Simulation summary

zinc blende gallium arsenide, diffusion of interstitial P, path: the lowest for long-range travel, charge +1 / r2SCAN meta-GGA (remark: a rival form or path lies close; this method missed its lab check) / migration energy E$_m$ at ΔV/V$_0$ = -1.5% (hydrostatic) 0.661 eV / migration energy E$_m$ at ΔV/V$_0$ = +1.5% (hydrostatic) 0.667 eV / migration energy at -2% biaxial strain in the (001) plane for the most favorable orientation 0.868 eV / activation energy for migration in the most favorable orientation, uniaxially stressed along [110] to -1% strain 0.702 eV / activation energy for migration in the most favorable orientation, uniaxially stressed along [110] to +1% strain 0.665 eV
amorphous oxide with a metal composition of In:Ga:Zn = 1:3:6, O atom (bonded to 1 Ga and 3 Zn; 3.18 Å from the defect) at an O vacancy holding one H (charge -1; as H on metal; the missing O was bonded to 1 Ga and 3 Zn; nearest metals Ga at 1.7 Å, Zn at 2.0 Å, Zn at 2.7 Å, Zn at 3.1 Å and Zn at 3.2 Å) / r2SCAN meta-GGA (remark: not checked against measurements; a learned potential made the glass; it may ionize in a larger cell; metals trap two of the electrons, and in HSE06 such forms are almost never as stable as charge +1; without the cell's charged background, about 0.2 eV higher per unit of positive charge; with the core hole its sign may differ) / O 1s BE shift (initial state only) vs. mean O BE of the defect-free film 0.14 eV / initial-state O 1s core-level binding energy shift relative to the same atom in the defect-free structure 0.00 eV
ligand exchange reaction [Al(H$_2$O)$_6$]³⁺ + C$_3$H$_6$NO$_2$⁻ → [Al(C$_3$H$_7$NO$_2$)(OH)(H$_2$O)$_4$]²⁺ + H$_2$O in water, ligand, in any protonation state: β-alaninate / r2SCAN-D4/SMD//B3LYP-D4 with no outer waters (remark: the same calculation in ωB97M-V/SMD missed its lab check; the method's mean absolute error on like measurements is 8.8 log units) / lg K for complex formation at 25 °C 22.8
low-density non-crystalline InGaZnO$_4$ (mass density 5.24 g/cm³), In atom (with a share of the trapped electrons; neighbours O at 2.13, 2.15 and 2.17 Å; nearest metal Zn at 2.71 Å; 2.02 Å from the defect) at an O vacancy holding one H (charge -1; as H on metal; the missing O was bonded to 2 In, 1 Ga and 1 Zn; nearest metals Zn at 1.8 Å, Ga at 1.9 Å, In at 2.0 Å, In at 2.6 Å and In at 3.8 Å) / r2SCAN meta-GGA (remark: not checked against measurements; a learned potential made the glass; it may ionize in a larger cell; metals trap two of the electrons, and in HSE06 such forms are almost never as stable as charge +1; without the cell's charged background, about 0.2 eV higher per unit of positive charge; with the core hole its sign may differ) / In 1s BE shift (initial state only) vs. mean In BE of the defect-free film -0.11 eV / initial-state In 1s core-level binding energy shift relative to the same atom in the defect-free structure -0.45 eV
the reactant complex of the gas-phase reaction HfCl4 + Si(OH)(OSiH3)3 → Hf(OSi(OSiH3)3)Cl3 + HCl, singlet; second reactant: a molecular model of a lone silanol; surface modeled: silica / ωB97X-D3(BJ) / d(H–Cl) for the bond formed by the reaction 2.66 angstrom / bond order (Mayer) of the H–Cl bond formed on going from reactants to products 0.00
the transition state of the gas-phase protolysis Ir(C2H4)2Cp + HI → Ir(C2H4)2I + CpH, singlet path / ωB97X-D3(BJ) / distance between the H and C atoms of the bond being made 1.19 angstrom / MBO of the forming H–C bond 0.73
theta-alumina, vacancy on the Al sublattice next to a vacancy on the O sublattice, charge 0, spin 1/2, on the Al site with 4 O at a mean 1.77 Å and the O site with 3 Al at a mean 1.83 Å, about Cs symmetry, nucleus: O with 2 Al at 1.89 Å, with the most spin / HSE06 hybrid DFT / isotropic ¹⁷O hyperfine constant A$_{iso}$ -49.4 MHz / oxygen-17 anisotropic hyperfine constant b, defined by A∥ = a + 2b -133 MHz / C$_Q$(¹⁷O) -15.4 MHz / asymmetry of the EFG tensor 0.23 / Voronoi spin population of the atom 0.899 electrons / integrated s spin density inside the atomic PAW sphere 0.013 electrons
the second transition state in the aqueous cleavage of the Ge-O bond of Ge(OH)2F-OSiH3 (a cluster model of SiGe's oxide) by acid hydrolysis with H3O⁺, 3 further explicit waters, etchant at 1 mol/L, associative path; at this point: 2 H transfers / B3LYP-D4/C-PCM / length of the Ge–O bond to the leaving group 1.886 angstrom / imaginary frequency (absolute value) 435 1/cm
copper dialuminide (CuAl$_2$) [I4/mcm], Na diffusion via vacancies, Al sublattice, paired with V_Al, rich limits at the elemental references or the onset of spontaneous vacancy formation, other compounds not considered / RPBE on r2SCAN geometries (remark: the same calculation in r2SCAN missed its lab check; an upper bound; diffusion in real samples may be far faster) / activation energy of diffusion with equilibrium vacancies, Cu-rich 1.45 eV / activation energy of diffusion with equilibrium vacancies, Al-rich 1.68 eV
amorphous Si2N2O with 1.7 NH2, 3.4 OH and 3.4 NH per nm², tricarbonyl(trimethylenemethane)ruthenium adsorbed, 1.18 nm² cell, gas at 10 Pa / transition-state theory on r2SCAN+rVV10 (remark: not checked against measurements; one patch of a glass that a learned potential made; the slab has a lower form) / common logarithm of the fraction of sites occupied by the intact molecule at equilibrium at 250 °C, disregarding reactions -7.1
β-Si3N4(0001) with 6.0 NH2 and 6.0 NH per nm², band of the bend of NH bonded to two Si (the 2nd highest in wavenumber of 4 such; one mode per cell) at the reacting site after the step N-H* + Si(nPr)Cl3 → N-Si(nPr)Cl2* + HCl, 1.5 nm² cell / r2SCAN+rVV10 (remark: such values missed their lab check in r2SCAN+rVV10; the product may have lower forms) / ν̃_harm 1216 1/cm / ν̃_harm with H replaced by ²H 1012 1/cm
amorphous indium gallium oxide with an atomic In:Ga ratio of 2:1, In atom (bonded to 5 O; 2.87 Å from the defect) at interstitial H (charge -1; as H on metal; nearest metals Ga at 1.8 Å, In at 1.8 Å, In at 2.9 Å, Ga at 3.0 Å and Ga at 3.3 Å) / LAK on r2SCAN geometries (remark: such values missed their lab check, which had only other elements; a learned potential made the glass; usually not the lowest form at this charge) / indium-115 quadrupolar coupling C_Q 269 MHz
H$_2$_ad → 2 H_ad on Ir(111) with a preadsorbed B layer of 23.3 atoms nm⁻², in-plane cell area 1.03 nm² / rev-vdW-DF2 (remark: this method missed its lab check on clean surfaces' barriers; the search may have missed a lower arrangement of the layer; the clean surface's value is doubtful) / change in transition-state energy from the clean surface, with both energies relative to the gas 0.21 eV
gas-phase dissociation MnCpF → MnCp + F / ωB97M-V//ωB97X-D3(BJ) (remark: not checked against measurements) / BDE(0 K) 5.56 eV
O$_2$-for-Se substitution in a free-standing octahedral (1T) PtSe$_2$ monolayer / HSE06 hybrid DFT (remark: the same atoms are lower as another defect; such values missed their lab check) / acceptor ionization energy (-1/0) 2.03 eV / (-1/0) level's depth below the conduction band minimum -0.05 eV / position of the 0/-1 defect transition level relative to E$_{vac}$ -4.10 eV
BN [F-43m], F on N's site, neutral, 1e20 defects/cm³ / PBEsol (partly with r2SCAN force constants) + T-matrix and Boltzmann transport (remark: the same calculation in r2SCAN missed its lab check; from a small supercell, whose images affect the defect strongly; rough, as a distortion around the defect is nearly unstable) / 200 K lattice thermal conductivity 597 W/(m·K) / 400 K lattice thermal conductivity 330 W/(m·K) / 600 K lattice thermal conductivity 270 W/(m·K)
free-standing monolayer SnS (puckered) / dielectric-dependent range-separated hybrid r2SCAN / calculated band gap, E$_g$ 3.08 eV
clean (110) surface of RuAl, Ru atom (bonded to 6 C, and to 2 Al and 2 Ru of the surface) of intact adsorbed (2,4-dimethylpentadienyl)(ethylcyclopentadienyl)ruthenium, θ = 1.00 nm⁻² / PBEsol ΔSCF on r2SCAN+rVV10 geometries (remark: its lab check passed, but had no case like this; partly dissociated, with a bond stretched by over 18%; less sure for a transition metal in a compound) / ΔBE(Ru 3d5/2) vs. the substrate peak 0.85 eV
W (110), bare, bis(ethylbenzene)molybdenum adsorbed on a full inhibitor layer of butylphosphonic acid (bound by BuPO3H2 → PC4H10O3* + ½ H2; 5.4 per nm²), A = 1.48 nm² per cell / r2SCAN+rVV10 (remark: not checked against measurements) / energy of molecular adsorption, with negative values meaning bound -0.64 eV
densified SiO$_2$ glass, reaction Si-O + H2O → Si-OH + H-O of one molecule with one Si-O bond, at one Si–O–Si linkage of 123°, 1.64 Å breaking bond selected for a low-energy final state, target Si bonded to 4 O, leaving O to 2 Si / r2SCAN on r2SCAN+rVV10 geometries (remark: not checked against measurements; the glass is a bond-switching model) / pre-reaction complex (PRC) formation energy from the free gas molecule and the empty glass host 0.15 eV
2H-aluminum nitride, Li on the Al site, direction-averaged, q = -2, n$_{def}$ = 1e20 cm⁻³, carrier-phonon scattering not included / HSE06 (partly with r2SCAN force constants) + T-matrix and Boltzmann transport (remark: the same calculation in r2SCAN missed its lab check on dopants that give free carriers; the defect's scattering is probably a little low) / 200 K lattice thermal conductivity 360 W/(m·K) / 400 K lattice thermal conductivity 160 W/(m·K) / 600 K lattice thermal conductivity 105 W/(m·K)
fragmentation pathway [C$_2$F$_5$]⁺ → C$_2$F$_4$ + [F]⁺ (gas phase), parent molecule: pentafluoroethyl radical / ωB97M-V//ωB97X-D3(BJ) (remark: not checked against measurements) / D(0 K) 11.40 eV
Au$_3$Cd$_5$ [I4/mcm], crystal structure from r2SCAN / LAK / ballistic-limit conductance per cross-sectional area, current crossing the (001) plane 0.354 ×10¹⁵ S/m² / ballistic-limit conductance per cross-sectional area, current crossing the (100) plane 0.333 ×10¹⁵ S/m² / ballistic-limit conductance per cross-sectional area, current crossing the (110) plane 0.308 ×10¹⁵ S/m² / ballistic-limit conductance per cross-sectional area, current crossing the (101) plane 0.340 ×10¹⁵ S/m² / ballistic-limit conductance per cross-sectional area, current crossing the (111) plane 0.341 ×10¹⁵ S/m²
gas-phase protolysis Ru(C2H5)Cp(CO)2 + CH3OH → Ru(CH3O)Cp(CO)2 + C2H6 / PBE0-D3(BJ)//ωB97X-D3(BJ) (remark: the same calculation in ωB97M-V missed its lab check on transition metals' reaction enthalpies) / molar reaction enthalpy Δ$_r$H at T = 298 K 13.9 kJ mol⁻¹
hydroxylated m-ZrO$_2$(-111), bridging OH coverage 4.5 nm⁻², reaction O-H* + MoO2Cl2 → O-MoO2Cl* + HCl at a full inhibitor layer of butanal (bound by butanal + H* → C4H9O*; 3.0 per nm²), 10 Pa gas pressure, 1.33 nm² cell / transition-state theory on rev-vdW-DF2//r2SCAN+rVV10 (remark: not checked against measurements; a lower path may exist; from a constrained structure, not a true saddle; the top may be a constrained point on the way into the layer; with estimated vibrations) / base-10 logarithm of the unimolecular rate constant from the adsorbed state in s⁻¹ at 400 °C 6.6
reaction Al(CH2CHCH2)(N(CH3)2)* → Al(N(CH3)2)* + CH2CHCH2* on Al/Co-terminated CoAl(110) / r2SCAN+rVV10//rev-vdW-DF2 (remark: this method puts whole depositions too far uphill; the slab's lower magnetic state isn't used) / ΔE of reaction with adsorbates at infinite separation -0.32 eV
second intermediate in the aqueous cleavage of the Si-O bond of SiF3-OSO2OH (a cluster model of SiO2 in sulfuric acid) by OH⁻, 3 further explicit waters, etchant at 1 mol/L, associative path; at this point: adduct / B3LYP-D4/C-PCM / length of the Si–O bond to the leaving group 1.775 angstrom
wurtzite ZnO [P63mc], C on O's site, charge -1, spin 1/2, about C1 symmetry, nucleus: Zn with 1 C at 1.97 Å and 3 O at 2.00 to 2.04 Å, 1.97 Å from the atom with the most spin / HSE06 hybrid DFT (remark: the isotropic part lacks core polarization) / a$_{iso}$(⁶⁷Zn) 53.5 MHz / ⁶⁷Zn anisotropic hyperfine constant b (A∥ = a + 2b) 6.32 MHz
wurtzite AlN alloyed with Ga at 33.3% of the cation sites, σ = 0, single SQS configuration, Al$_{32}$Ga$_{16}$N$_{48}$ / r2SCAN meta-GGA / ε$_{11}$^S (static, ⊥ c) 8.35 / ε$_{33}$^S (static) 9.55
GaMe3 adsorbed on hydroxylated monoclinic HfO2(-111), with 2.3 terminal OH and 2.3 bridging OH per nm², not dissociated, surface concentration 0.76E14 cm-2 / rev-vdW-DF2//r2SCAN+rVV10 (remark: not checked against measurements) / E$_{ad}$ (negative values indicate attraction to the surface) -0.99 eV
Sc/Nb co-substituted Pca2₁ ZrO$_2$ (Sc on 3.12% of cation sites, Nb on 3.12% of cation sites), σ = 0, single SQS configuration, Zr$_{30}$ScNbO$_{64}$ / HSE06 hybrid DFT (remark: not checked against measurements) / calculated energy band gap (counting any defect levels) 4.8 eV
amorphous In-Ga-Zn oxide (In:Ga:Zn = 3:1:1), Zn atom (bonded to 5 O; 3.90 Å from the defect) at an O vacancy holding one H (charge -1; as H on metal; the missing O was bonded to 2 In and 1 Zn; nearest metals In at 1.6 Å, In at 2.1 Å, In at 2.2 Å, Zn at 2.6 Å and Zn at 3.1 Å) / r2SCAN meta-GGA (remark: not checked against measurements; a learned potential made the glass; it may ionize in a larger cell; metals trap two of the electrons, and in HSE06 such forms are almost never as stable as charge +1; without the cell's charged background, about 0.2 eV higher per unit of positive charge; with the core hole its sign may differ) / Zn 1s BE shift (initial state only) vs. mean Zn BE of the defect-free film -0.12 eV / initial-state Zn 1s core-level binding energy shift relative to the same atom in the defect-free structure 0.02 eV